Simulation summary

- aqueous [TeO(C2H4NO2)(OH)4]⁻, octahedral, singlet, ligand bound by 1 amine N; ligand, in any protonation state: glycinate: B3LYP-D4/C-PCM with 12 explicit outer waters avg. d(Te–N_amine) 2.223 Å, average Te=O bond length 1.889 Å, average Te–OH bond length 1.972 Å, number of solute–H···OH₂ hydrogen bonds to the outer waters 4, count of accepted hydrogen bonds from outer-sphere water 8